First-principles data

Crystal; Case; Method; Remark; Result
sublimation 1/2 Ti2(C7H17N2O)4O2(s) → TiC14H34N4O3(g) (C7H17N2O has SMILES CN(C)CC([O-])CN(C)C); molecular crystal, C2/c, Z = 2 (primitive cell), ordered model of the disordered structure; r2SCAN-D4//rev-vdW-DF2; the same calculation in rev-vdW-DF2 missed its lab check on differences between like compounds; "static sublimation energy without vibrational contributions 204.8 kJ mol⁻¹; sublimation enthalpy at 298 K, estimated as the static lattice energy magnitude minus 2RT 199.8 kJ mol⁻¹"
the sublimation Al2(C6H14NO)2(tBu)4(s) → Al2(C6H14NO)2(tBu)4(g) (C6H14NO has SMILES CC(C)(C)NCC[O-]); molecular crystal, space group P21/c, 2 formula units per primitive cell, hypothetical packing copied from the Ga analogue; r2SCAN-D4//rev-vdW-DF2; the same calculation in rev-vdW-DF2 missed its lab check on differences between like compounds; "static sublimation energy without vibrational contributions 143.1 kJ mol⁻¹; sublimation enthalpy at 298 K, estimated as the static lattice energy magnitude minus 2RT 138.1 kJ mol⁻¹; D4 dispersion correction to the static sublimation energy 102.7 kJ mol⁻¹"
sublimation Tl4(OtBu)4(s) → Tl4(OtBu)4(g); P-43n molecular crystal with 8 formula units in the primitive unit cell; rev-vdW-DF2; "this method missed its lab check on differences between like compounds; this functional's sublimation energies depend on the pseudopotentials"; "static sublimation energy without vibrational contributions 115.2 kJ mol⁻¹; sublimation enthalpy at 298 K, estimated as the static lattice energy magnitude minus 2RT 110.2 kJ mol⁻¹; energy cost of breaking up the lattice into free molecules without geometry relaxation 122.8 kJ mol⁻¹; molecular relaxation energy (gas-phase minimum minus isolated molecule at its crystal geometry) -7.6 kJ mol⁻¹"
solid Mg(C2H12B2N)2(dme) (C2H12B2N has SMILES [BH3-][N+]([BH3-])(C)C); C2/c molecular crystal with 4 formula units in the primitive unit cell; r2SCAN-D4//rev-vdW-DF2; the same calculation in rev-vdW-DF2 missed its lab check on differences between like compounds; "static sublimation energy without vibrational contributions 111.9 kJ mol⁻¹; Δ_subH at 298 K 108.6 kJ mol⁻¹; D4 dispersion correction to the static sublimation energy 60.4 kJ mol⁻¹"